Calculated properties

[DFT-r2SCAN] Mg9Si5 [R-3]: V/N = 19.6 Å^3/atom
[DFT-r2SCAN] Mn4ZnSiC2 [P-6m2]: interband contribution to ε_2 at 3 eV = 14, interband contribution to ε_2 at 5 eV = 11
[DFT-r2SCAN] Pd5Au5Zn2 [C2/m]: formation energy = -0.26 eV per atom
[DFT-r2SCAN] Sc3CrRu4 [P4/mmm]: average volume of scandium atoms by Bader partitioning = 9.8 Å^3, average volume of chromium atoms by Bader partitioning = 10.6 Å^3, average volume of ruthenium atoms by Bader partitioning = 20.9 Å^3
[DFT-r2SCAN] ZrNi4Ru [F-43m]: bulk modulus B = 202 GPa
[r2SCAN+rVV10] SrSe3 [P21]: electron effective mass m_e* at 6° from c = 0.35 m_0, m_e* along b = 0.52 m_0, CB effective mass m_e* at 6° from the a* direction = 0.58 m_0
[DFT-r2SCAN] BiRhIrO6 [P4_2nm]: largest sphere-integrated spin magnetic moment = 0.45 μ_B, mean spin splitting ⟨ΔE_s⟩ of the filled bands (topmost 1 eV) = 0.040 eV, avg. spin splitting (CBM to CBM + 1 eV) = 0.023 eV, maximum spin polarisation of the current = 9 %, energy by which the best altermagnetic configuration is favored over the best non-altermagnetic one = -2.5 meV per magnetic atom
[DFT-r2SCAN] Ba3In2PuO9 [P-3m1]: hull distance = 0.0 meV per atom, cohesion energy = 5.30 eV per atom, ρ_calc = 7.45 g cm⁻³, E_form (SOC) = -2.684 eV per atom